Computed values

W(C$_2$H$_5$)F$_4$(a) → WF$_4$(a) + C$_2$H$_5$(a) on the tungsten (110) surface by optB88-vdW//rev-vdW-DF2 (remark: the same calculation in rev-vdW-DF2 missed its lab check) => forward barrier E$_a$,fwd, referenced to the adsorbed reactant 0.29 eV
t-zirconium oxide, Cu$_{i}$, using elemental reference phases for the atomic chemical potentials by HSE06 (remark: a lower state may be missing; not checked against measurements) => defect formation energy at mid-gap 2.65 eV, lowest-formation-energy charge state at midgap 1 e, formation energy at the VBM for charge state +3 -3.77 eV, formation energy at the VBM for charge state +2 -2.61 eV, formation energy at the VBM for charge state +1 -0.22 eV, formation energy at the VBM for charge state -1 10.07 eV